DFT results

planar-constrained hexagonal h-AlN with 8.33% of the cations replaced by Fe, unstressed, disorder represented by a single Al$_{44}$Fe$_{4}$N$_{48}$ quasirandom cell / r2SCAN+rVV10 / effective coordination number of Al 4.7 / mean bond length of Al 1.947 Å / effective coordination number of Fe 4.8 / mean bond length of Fe 2.016 Å / effective coordination number of N 4.7 / mean bond length of N 1.951 Å
zb-Al$_{0.75}$Sc$_{0.25}$N:Zn,Hf with Zn on 2.08% and Hf on 2.08% of cation sites, unstressed, disorder represented by a single Al$_{34}$Sc$_{12}$HfZnN$_{48}$ quasirandom cell / r2SCAN+rVV10 / effective coordination number of Al 4.0 / mean bond length of Al 1.907 Å / effective coordination number of Sc 4.0 / mean bond length of Sc 2.067 Å / effective coordination number of Zn 4.0 / mean bond length of Zn 2.036 Å
layered hexagonal (held flat) AlN with Li on 12.5% of the cation sites and V on 12.5% of the cation sites, stress-free, one quasi-random Al36Li6V6N48 cell / r2SCAN+rVV10 / effective coordination number of Al 4.5 / mean bond length of Al 1.931 Å / effective coordination number of V 4.3 / mean bond length of V 1.876 Å / effective coordination number of Li 4.8 / mean bond length of Li 2.053 Å
Al-doped tetragonal (P42/nmc) ZrO$_{2}$ with Al on 12.5% of cation sites and compensating vacancies on 3.12% of O sites, ε$_{xx}$ = ε$_{yy}$ = +2% referred to the polar phase's (001) plane, this phase's own lowest-energy orientation, one SQS realization, Zr$_{28}$Al$_{4}$O$_{62}$ / r2SCAN+rVV10 (remark: the tetragonal cell is distorted, and is tetragonal only on average) / effective coordination number of Al 4.0 / mean bond length of Al 1.798 Å / effective coordination number of Zr 6.1 / mean bond length of Zr 2.132 Å / effective coordination number of O 2.8 / mean bond length of O 2.075 Å
zb-AlN:Be,Sn with Be on 8.33% and Sn on 8.33% of cation sites, unstressed, disorder represented by a single Al$_{40}$Be$_{4}$Sn$_{4}$N$_{48}$ quasirandom cell / r2SCAN+rVV10 / effective coordination number of Al 4.0 / mean bond length of Al 1.891 Å / effective coordination number of Sn 4.0 / mean bond length of Sn 2.040 Å / effective coordination number of Be 3.9 / mean bond length of Be 1.829 Å
layered hexagonal AlN with its layers held flat and As on 2.08% of the anion sites, no external stress, supercell composition Al$_{48}$N$_{47}$As / r2SCAN+rVV10 / effective coordination number of Al 4.6 / mean bond length of Al 1.949 Å / effective coordination number of N 4.6 / mean bond length of N 1.947 Å / effective coordination number of As 5.0 / mean bond length of As 2.241 Å
layered hexagonal phase of Al$_{0.75}$Sc$_{0.25}$N with hafnium on 6.25% of the cation sites and a compensating cation-vacancy concentration of 2.08% of those sites, constrained to stay flat, on a wurtzite-phase (0001) template at -3% epitaxial strain, single quasirandom Al$_{32}$Sc$_{12}$Hf$_{3}$N$_{48}$ supercell / r2SCAN+rVV10 / effective coordination number of Al 3.2 / mean bond length of Al 1.795 Å / effective coordination number of Sc 4.0 / mean bond length of Sc 2.006 Å / effective coordination number of Hf 4.3 / mean bond length of Hf 2.005 Å
layered hexagonal Al$_{0.67}$Sc$_{0.33}$N alloyed with Zn and Si (8.33% and 8.33% of the cation sublattice, respectively), flat layers imposed, unstressed, disorder represented by a single Al$_{24}$Sc$_{16}$Si$_{4}$Zn$_{4}$N$_{48}$ quasirandom cell / r2SCAN+rVV10 / effective coordination number of Al 4.4 / mean bond length of Al 1.964 Å / effective coordination number of Sc 4.8 / mean bond length of Sc 2.110 Å / effective coordination number of Si 4.3 / mean bond length of Si 1.851 Å
Al,P co-doped antipolar orthorhombic Pbca HfO$_{2}$ with 9.38% Al and 9.38% P on the cation sites, unstressed, disorder represented by a single Hf$_{26}$Al$_{3}$P$_{3}$O$_{64}$ quasirandom cell / r2SCAN+rVV10 / effective coordination number of Al 4.7 / mean bond length of Al 1.889 Å / effective coordination number of Hf 6.4 / mean bond length of Hf 2.117 Å / effective coordination number of P 3.9 / mean bond length of P 1.564 Å
layered hexagonal AlN alloyed with Ca and Zr (16.7% and 16.7% of the cation sublattice, respectively), flat layers imposed, on a wurtzite-phase (0001) template at -2% epitaxial strain, single quasirandom Al$_{32}$Ca$_{8}$Zr$_{8}$N$_{48}$ supercell / r2SCAN+rVV10 / effective coordination number of Al 3.4 / mean bond length of Al 1.824 Å / effective coordination number of Ca 4.2 / mean bond length of Ca 2.207 Å / effective coordination number of Zr 4.0 / mean bond length of Zr 2.045 Å
rs-AlN with 4.17 cation% Sb, unstressed, disorder represented by a single Al$_{46}$Sb$_{2}$N$_{48}$ quasirandom cell / r2SCAN+rVV10 / effective coordination number of Al 5.9 / mean bond length of Al 2.033 Å / effective coordination number of Sb 6.0 / mean bond length of Sb 2.224 Å / effective coordination number of N 5.9 / mean bond length of N 2.037 Å
Al$_{0.67}$Sc$_{0.33}$N:Si,C (layered hexagonal, planarity enforced, Si = 4.17% of cations, C = 4.17% of anions), unstressed, disorder represented by a single Al$_{30}$Sc$_{16}$Si$_{2}$C$_{2}$N$_{46}$ quasirandom cell / r2SCAN+rVV10 / effective coordination number of Al 4.5 / mean bond length of Al 1.975 Å / effective coordination number of Sc 4.8 / mean bond length of Sc 2.112 Å / effective coordination number of Si 4.1 / mean bond length of Si 1.851 Å